Computed values

rev-vdW-DF2//r2SCAN+rVV10 run on Cl-passivated Si(001)-(2×1) with rebonded SB step edges, reaction SiH3(g) + Cl* → SiH3Cl(g) (abstraction by a radical) at a surface Si atom that is rebonded to a step, slab model with a 4.73 nm² lateral cell (remark: not checked against measurements; an electron probably moves on adsorption; the surface has already gained unpaired spins) finished: reactant adsorption energy (negative if bound) = -0.85 eV
HSE06-D3(BJ)//r2SCAN+rVV10 run on OH-terminated α-cristobalite SiO₂(101), 4.9 single SiOH/nm², reaction Hf-O-H* + Hf(NMe2)4 → Hf-O-Hf(NMe2)3* + HNMe2 (next cycle's ligand exchange; following O-H* + HfCl4 → O-HfCl3* + HCl and then O-HfCl3* + H2O → O-HfCl2(OH)* + HCl and then O-HfCl2(OH)* + H2O → O-HfCl(OH)2* + HCl and then O-HfCl(OH)2* + H2O → O-Hf(OH)3* + HCl; the grafted Hf is bonded to one O and one OH of the surface), slab model with a 1.63 nm² lateral cell (remark: not checked against measurements) finished: reactant adsorption energy (negative if bound) = -2.02 eV, energy change from the separated reactants to the separated products, at the energetically preferred site found = -1.67 eV